Computed values

When TlBiSe2 [R-3m] is calculated with r²SCAN, the shear modulus is 22 GPa and the Young's modulus is 55 GPa. We ran r²SCAN on Ca2LaAgF8 (calcium lanthanum silver fluoride) [I4/mmm] and found that its shear modulus is 32 GPa and its Young's modulus is 85 GPa. We ran r2SCAN+rVV10 on Ge3Te4 [R-3m] and found that its shear modulus is 7 GPa and its Young's modulus is 19 GPa. When intermetallic V2Mn3Ga [P-3m1] is calculated with r²SCAN, the shear modulus is 77 GPa and the Young's modulus is 179 GPa. When CaMg24Zn3Ni4O32 [I4/mmm] is calculated with r2SCAN+U, the shear modulus is 120 GPa and the Young's modulus is 292 GPa. We ran r2SCAN+rVV10 on USbTe [P4/nmm] and found that its shear modulus is 41 GPa and its Young's modulus is 102 GPa. We ran r²SCAN on BaZn2O3 (barium zinc oxide) [Immm] and found that its shear modulus is 56 GPa and its Young's modulus is 146 GPa. When Ca8Bi5Te (calcium bismuth telluride) [I-4] is calculated with r2SCAN+rVV10, the shear modulus is 21 GPa and the Young's modulus is 53 GPa. We ran r2SCAN+rVV10 on double perovskite tricalcium tungstate and found that its shear modulus is 71 GPa and its Young's modulus is 182 GPa. We ran r²SCAN on intermetallic Sc2CoSn6 [Cmmm] and found that its shear modulus is 43 GPa and its Young's modulus is 109 GPa. When K2NiF4-type Ca2GeO4 [I4/mmm] is calculated with r2SCAN+rVV10, the shear modulus is 99 GPa and the Young's modulus is 245 GPa. We ran r²SCAN on Nd6OsTe2 [P-62m] and found that its shear modulus is 26 GPa and its Young's modulus is 67 GPa. We ran r2SCAN+rVV10 on Sc2MgO (scandium magnesium oxide) [P6_3/mmc] and found that its shear modulus is 47 GPa and its Young's modulus is 118 GPa. We ran r2SCAN+rVV10 on shandite Rh3Sn2S2 [R-3m] and found that its shear modulus is 58 GPa and its Young's modulus is 151 GPa. When Sr2MgPt7P3 [I-4m2] is calculated with r²SCAN, the shear modulus is 57 GPa and the Young's modulus is 152 GPa. We ran GGA-PBEsol on Hf4NbC5 [R-3m] and found that its shear modulus is 200 GPa and its Young's modulus is 480 GPa.